Computed values

compound & case & theory & remark & shortest bond from adsorbate I to surface Si [Å] \\
\hline
atomic I coadsorbed with a pre-existing CO adlayer (7.8 nm⁻²) on Si-terminated NiSi₂(111) & supercell area of 1.15 nm² & rev-vdW-DF2 & an adsorbed state may be short-lived; the layer has a lower arrangement that the search missed; the layer is metastable & 2.53 \\